Si2GeSn [Fmm2, #42] / r2SCAN meta-GGA (remark: doubtful: the gap is so narrow that the bands may be crossed or inverted) / theoretical minimum direct band gap 0.370 eV
GaIn4PAs4 [Imm2, #44], -0.8% strain applied along the [010] axis / HISS / theoretical minimum direct band gap 1.091 eV / strain energy E_s 0.518 meV/atom / uniaxial stress σ (positive in tension) -0.805 GPa